Simulation summary

AM05 gives tetragonal Al2 C1 S1 (No. 115) a calculated energy band gap of 0.20 eV.
r2SCAN gives triclinic O5 Sb1 Sr1 V1 (No. 2) (under biaxial strain of -1% in the (100) plane) a directional harmonic mean hole mass ⟨1/m_h*⟩⁻¹ of 1.460 m_0, a strain energy per atom of 0.864 meV atom⁻¹ and an average of the two in-plane principal stresses (tension taken as positive) of -0.618 GPa.
vdW-DF-cx gives Mg2CdZnSe4 (Cm) a heat of formation of -0.94 eV/atom.
rMGGAC predicts that rock-salt SrO (Fm-3m) has an average electron effective mass of 0.51 m_0. When it is measured, the electron mass is 0.77 m_e (polaron, Hall mobility).
HSE06+D3(BJ) gives hexagonal Nb1 Te2 (No. 194) (under biaxial strain of -1% in the (0001) plane) a density of electronic states g(E) within roughly 0.4 eV on either side of the Fermi level of 0.532 states/eV per atom.
HSE06 predicts that rhombohedral Ba1 O8 Pd4 (No. 166) has a heat of formation of -0.62 eV/atom.
LDA predicts that cubic BaTiO3 (Pm-3m) (-2.4% biaxial strain in the (001) plane) (remark: doubtful) has a directional harmonic mean hole mass ⟨1/m_h*⟩⁻¹ of 1.124 m_0.
PBEsol predicts that trigonal Ba2 Ni1 O6 Pt1 (No. 156) has an a of 5.620 angstrom, a unit cell dimension c of 5.144 angstrom, a D_calc of 7.369 g/cm3 and a mean distance to the closest neighbouring atom of 2.078 angstrom.
r2SCAN predicts that Co3Ni2AgSb6 (R-3) has a heat of formation of -0.04 eV/atom.
N12 predicts that Ti5Ge3Se (P63/mcm) has a heat of formation of -0.87 eV/atom.
GW (G₀W₀@HSE06) predicts that orthorhombic Al2 O5 Pb2 (No. 71) has a calculated energy band gap of 3.85 eV.
PET-MAD-S 1.6 (machine-learned potential) predicts that tetragonal Au1 Br6 Cu1 K2 (No. 139) (remark: without LO-TO splitting) has a highest-frequency Γ mode without LO–TO splitting of 299 cm^-1.
vdW-DF-cx gives tetragonal Ag2 Au2 Ti7 Zr1 (No. 107) a density of electronic states g(E) within roughly 0.4 eV on either side of the Fermi level of 0.783 states/eV per atom.
r²SCAN+D3(BJ) predicts that Cu2V2Se3S3 (Pm) (+0.75% uniaxial strain along [001]) has a density of electronic states g(E) within roughly 0.2 eV on either side of the Fermi level of 0.544 states/eV per atom, a strain energy per atom of 0.199 meV atom⁻¹ and a uniaxial tensile stress (negative in compression) of 0.551 GPa.
SCAN gives TaV2Si6 (C222) (at 7.5 GPa) a density of electronic states g(E) within roughly 0.2 eV on either side of the Fermi level of 0.442 states/eV per atom.
r2SCAN gives rhombohedral Cd1 Mg3 O6 W1 (No. 160) a D_calc of 5.553 g/cm3, a mean distance to the closest neighbouring atom of 1.951 angstrom, an a of 3.345 angstrom, a unit cell dimension c of 43.08 angstrom and a mean W-site bond distance (CN = 5) of 1.976 angstrom.
PBEsol predicts that AgC2N3 (Pnma) (-1.2% biaxial strain in the (100) plane) has a strain energy per atom of 0.474 meV atom⁻¹ and an average of the two in-plane principal stresses (tension taken as positive) of -0.180 GPa.
r2SCAN gives Cs2TiF2Br4 (C2/m) a median of the optical transition energies of 8.254 eV.
r2SCAN predicts that beta-Li3TaO4 (remark: doubtful) has a directional harmonic mean hole mass ⟨1/m_h*⟩⁻¹ of 1.872 m_0.
rSCAN predicts that rhombohedral C4 Cr4 N1 W1 (No. 166) has a density of electronic states g(E) within roughly 0.2 eV on either side of the Fermi level of 0.521 states/eV per atom, a spin polarization near E_F of 68.69 % and a max. atomic spin moment m_s of 2.573 Bohr magnetons.
SevenNet-0 (machine-learned potential) predicts that tetragonal In1 La2 Pt2 (No. 127) (remark: without LO-TO splitting) has a highest-frequency Γ mode without LO–TO splitting of 134 cm^-1.
LDA (VWN) gives Sr2FeTaO6 (P4/mmm) (+3% biaxial strain in the (001) plane) a magnetic moment per atom of 0.37 μB/atom.
LDA gives FeTi2Si2 (P4/mbm) (remark: doubtful: it includes the strain energy of another functional's geometry) a heat of formation of -0.78 eV/atom.
sX-LDA predicts that tetragonal Bi2 Cu1 K1 O2 Se2 (No. 115) has a calculated energy band gap of 1.32 eV.